First-principles data

Formula; Symmetry; System; Theory; Remark; Result
LiAlSe2O8; C2/m; -; SevenNet-0 (machine-learned potential); -; formation energy -1.35 eV/atom
PbSi5; C2/m; -; PET-OMAD-S (machine-learned potential); without LO-TO splitting; highest zone-center phonon 482 cm-1
HfZr3Pd2; P4mm; at p = 8 GPa; SevenNet-0 (machine-learned potential); -; lowest optical phonon at the zone centre (negative if imaginary) 52.62 cm⁻¹
In2Ga6Se7S; P3m1; -; rVV10; -; bulk modulus 30 GPa